tetragonal N5 Ta4 in I4/m, Oᵢ, P_O₂ = 1 bar, solid solution only, compounds not considered
functional: r2SCAN
remark: not checked against measurements
common logarithm of the equilibrium O-to-host atom ratio in solid solution at 100 °C: -13.3
common logarithm of the equilibrium O-to-host atom ratio in solid solution at 400 °C: -9.7
common logarithm of the equilibrium O-to-host atom ratio in solid solution at 800 °C: -7.9